Co1 Fe1 in R-3m, no. 166 was studied in SCAN, where its total magnetic moment per atom equals 2.22 μB/atom. Experimentally, Co1 Fe1 (ordered CsCl type, Pm-3m) has a saturation moment per atom of 2.5 μB (298 K, atomically ordered, approximate value).

NbSiO4 in P2 was studied in r2SCAN, where its cell parameter a equals 5.600 angstrom, its lattice constant b equals 6.413 angstrom, its cell length c equals 8.669 angstrom, its mass density equals 2.960 g/cm³, its average nearest-neighbour interatomic distance equals 1.688 angstrom and its β angle of the conventional unit cell equals 90.87 deg.